Calculated properties

Crystal; Symmetry; System; Theory; Remark; Result; lab value
CdBe4Te5; I-4; (132) surface; r²SCAN+rVV10; -; "semilocal ionisation energy 5.47 eV; semilocal electron affinity 3.00 eV"; -
Cu2ZnSiSeS3; Cm; (110) surface, against: water; r²SCAN+rVV10; from the mean of two faces 0.3 eV apart; "semilocal ionisation energy 5.13 eV; semilocal electron affinity 3.67 eV"; -
lead uranate; #57; (010) slab, against: TiO2; r²SCAN+rVV10; -; "semilocal ionisation energy 5.42 eV; semilocal electron affinity 3.80 eV"; -
zinc-blende aluminum antimonide; -; (110) slab, against: ZnTe; r²SCAN+rVV10; -; "semilocal ionisation energy 5.02 eV; semilocal electron affinity 3.63 eV"; ionisation energy 5.22 eV (single crystal, (110) face, 2e+17 carriers per cm³, 300 K, p-type, photoemission threshold), electron affinity 3.65 eV (single crystal, (110) face, photoelectric threshold minus gap)
TmAgW₂O₈; #13; (010) slab; DFT (r2SCAN); 4f levels left out; "semilocal ionisation energy 6.24 eV; semilocal electron affinity 4.03 eV"; -
zinc-blende GeSi; #216; (110) slab, atoms: as cut, against: water; r²SCAN+rVV10; -; "semilocal ionisation energy 5.24 eV; semilocal electron affinity 4.52 eV; margin for making hydrogen at pH 7 without a hybrid -0.49 eV; margin for making oxygen at pH 7 without a hybrid -0.01 eV; limiting margin for splitting neutral water without a hybrid -0.49 eV"; -
Cd3BeTe4; I-42m; (110) surface, against: water; r²SCAN+rVV10; -; "semilocal ionisation energy 5.47 eV; semilocal electron affinity 3.65 eV"; -
half-Heusler zirconium nickel tin; #216; (110) slab; r²SCAN+rVV10; -; "semilocal ionisation energy 4.57 eV; semilocal electron affinity 3.95 eV"; -
Cd4Te3Se; I-42m; (110) surface; r²SCAN+rVV10; -; "semilocal ionisation energy 5.62 eV; semilocal electron affinity 4.54 eV"; -
TlGaF6; R-3; (01-12) surface; r²SCAN+rVV10; -; "semilocal ionisation energy 10.84 eV; semilocal electron affinity 7.23 eV"; -
CuInTe2; I-42d; (110) surface, atoms: as cut; r²SCAN+rVV10; -; "semilocal ionisation energy 4.69 eV; semilocal electron affinity 4.05 eV"; -
ThHOCl; #164; (0001) slab; r²SCAN+rVV10; -; "semilocal ionisation energy 7.29 eV; semilocal electron affinity 3.73 eV"; -
ScGeTe₃; #148; (112̄0) slab, atoms: as cut; r²SCAN+rVV10; -; "semilocal ionisation energy 5.77 eV; semilocal electron affinity 5.07 eV"; -
gadolinium molybdate; #15; (010) slab, atoms: as cut, against: GaAs; DFT (r2SCAN); -; "semilocal ionisation energy 7.78 eV; semilocal electron affinity 4.15 eV; barrier for electrons from GaAs without a hybrid 0.01 eV; barrier for holes from GaAs without a hybrid 2.66 eV; limiting barrier from GaAs without a hybrid 0.01 eV"; -
chalcopyrite BeGeP₂; -; (110) slab, against: GaP; r²SCAN+rVV10; -; "semilocal ionisation energy 5.57 eV; semilocal electron affinity 4.47 eV"; -
Sc₃Si₆N₁₁; #100; (110) slab, atoms: as cut; r²SCAN+rVV10; -; "semilocal ionisation energy 4.48 eV; semilocal electron affinity 1.75 eV"; -